Hf(OiPr)4 adsorbed on α-cristobalite SiO2(101) with 4.9 single silanols per nm², molecular adsorption, coverage 0.61 nm⁻²
functional: r2SCAN+rVV10
remark: at best metastable, as a reacted form is lower in r2SCAN+rVV10
deformation energy of the surface: 0.24 eV
deformation energy of the adsorbate: 0.46 eV
interaction energy of the deformed adsorbate and surface: -2.37 eV
nonlocal dispersion term of the adsorption energy: -0.78 eV

Sr(C5Me5)2 adsorbed on hydroxylated α-Al2O3(0001), with 15.3 bridging OH per nm², molecular adsorption, coverage 0.73 nm⁻²
functional: r2SCAN+rVV10
deformation energy of the surface: 0.06 eV
deformation energy of the adsorbate: 0.05 eV
interaction energy of the deformed adsorbate and surface: -1.28 eV
nonlocal dispersion term of the adsorption energy: -0.73 eV

H2S(ads) on clean Ag(111), molecular adsorption, coverage 0.87 nm⁻²
functional: r2SCAN+rVV10
deformation energy of the surface: 0.01 eV
deformation energy of the adsorbate: 0.00 eV
interaction energy of the deformed adsorbate and surface: -0.43 eV
nonlocal dispersion term of the adsorption energy: -0.19 eV
zero-point energy change on adsorption: 0.04 eV
highest harmonic wavenumber of the adsorbate: 2666 cm-1

GaMe3 adsorbed on Si(100)-(2×1), with one NH2 and one H on each dimer, and every NH2 on the same side of the row, molecular adsorption, coverage 0.85 nm⁻²
functional: r2SCAN+rVV10
deformation energy of the surface: 0.21 eV
deformation energy of the adsorbate: 0.23 eV
interaction energy of the deformed adsorbate and surface: -1.44 eV
nonlocal dispersion term of the adsorption energy: -0.31 eV